DFT results

Formula; System; Functional; Remark; log10 of the rate constant from the adsorbed state in s⁻¹ at 250 °C
(101) surface of α-cristobalite SiO₂ with 4.9 Si–H bonds per nm²; reaction HfCl4 → HfCl3* + Cl* (opening one of the surface's Si-O bonds), lateral cell area 1.63 nm², under 10 Pa of gas; transition-state theory on HSE06-D3(BJ)//r²SCAN+rVV10; "r2SCAN+rVV10 missed its lab check on sticking probabilities; with estimated vibrations"; -2.1